compound & symmetry & system & functional & remark & result \\
\hline
Co2AlO4 & Imma & - & r²SCAN+U & without LO-TO splitting & highest zone-center phonon frequency 748 cm⁻¹ \\
Pd7Se2 & P21/c & - & r2SCAN & - & vibrational free energy (50 K) 22 meV/atom; vibrational free energy (100 K) 16 meV/atom; vibrational free energy (200 K) -10 meV/atom; vibrational free energy (298 K) -47 meV/atom; vibrational free energy (600 K) -205 meV/atom; vibrational free energy (1000 K) -474 meV/atom \\
YOF (yttrium oxide fluoride) & Fddd & positive charge carriers (holes) & r²SCAN + SOC & - & Seebeck coefficient at 300 K (doping 1e+18 per cm³) 700 μV/K; Seebeck coefficient at 300 K (doping 1e+19 per cm³) 502 μV/K; Seebeck coefficient at 300 K (doping 1e+20 per cm³) 309 μV/K; Seebeck coefficient at 300 K (doping 1e+21 per cm³) 149 μV/K \\
RbTl4Cl5 & Immm & - & r²SCAN+rVV10 & has imaginary modes; without LO-TO splitting & highest zone-center phonon frequency 156 cm⁻¹ \\